DFT results

| crystal | case | theory | remark | infrared intensity (per cell, field normal to the surface) [km/mol] |
|---|---|---|---|---|
| α-cristobalite SiO2(101) with 4.9 single silanols per nm² | band of the torsion of OH bonded to Si (one mode per cell) at the reacting site after the step Ge-O-H* + Hf(NMe2)4 → Ge-O-Hf(NMe2)3* + HNMe2 (earlier: GeCl4 binds at O-H and loses Cl as HCl, then H2O replaces the grafted group's Cl with OH, releasing HCl (three times)), 1.6 nm² cell | rev-vdW-DF2 | not checked against measurements; the product may have lower forms | 2.3 |